DFT results

Compound	Case	Functional	Remark	ΔH(298 K) relative to separated reactants [kJ/mol]
reactant complex of the gas-phase abstraction MoHCp(CO)3 + NH2 → MoCp(CO)3 + NH3	multiplicity: doublet	ωB97M-V//ωB97X-D3(BJ)	not checked against measurements	-11.1